Simulation summary

the aqueous cleavage of the Si-O bond of Si(OH)2F-OSiH3 (a cluster model of SiO2) by acid hydrolysis with H3O⁺, 6 further explicit waters, etchant at 1 mol/L, associative path; ωB97M-V/C-PCM//B3LYP-D4 (remark: this method missed its lab check; in ωB97M-V/SMD it lies below a neighboring minimum, so is no barrier from that side; probably too high, as the hydronium must stay beside the bond); Gibbs free energy of the second transition state (H transfer) relative to the separated reactants at 25 °C 76.8 kJ/mol; Gibbs free energy of TS3 (2 H transfers) relative to the separated reactants at 25 °C 78.3 kJ/mol
the aqueous cleavage of the Si-Ge bond of Si(GeH3)(OH)2-GeH3 (a cluster model of SiGe) by HF, 3 further explicit waters, etchant at 1 mol/L, associative path; r2SCAN-D4/SMD//B3LYP-D4 (remark: this method missed its lab check; the vibrations don't confirm a saddle); G(TS2) − G(separated reactants) for the Si–Ge bond-breaking step at 25 °C 46.5 kJ/mol
aqueous cleavage of the Si-O bond of Si(OH)2-O in the ring Si(OH)2O(Si(OH)2O)3 (a cluster model of SiO2) by HF, 3 additional explicit H₂O, etchant at 1 mol L⁻¹, associative reaction path; ωB97M-V/SMD//B3LYP-D4 (remark: this method missed its lab check; in ωB97M-V/SMD it lies below a neighboring minimum, so is no barrier from that side); Gibbs free energy of the second transition state (H transfer) relative to the separated reactants at 25 °C 27.7 kJ/mol; Gibbs free energy of TS3 (H transfer) relative to the separated reactants at 25 °C 32.8 kJ/mol
Si–O bond scission in Si(OH)$_{3}$-OSi(OH)$_{3}$, a molecular model of SiO$_{2}$, via acidic hydrolysis with H$_{3}$O⁺ in water, 4 additional explicit H₂O, etchant at 1 mol L⁻¹, associative reaction path; PBE0-D3(BJ)/SMD//B3LYP-D4 (remark: this method missed its lab check; in ωB97M-V/SMD it lies below a neighboring minimum, so is no barrier from that side; probably too high, as the hydronium must stay beside the bond); Gibbs free energy of the second transition state (H transfer) relative to the separated reactants at 25 °C 71.7 kJ/mol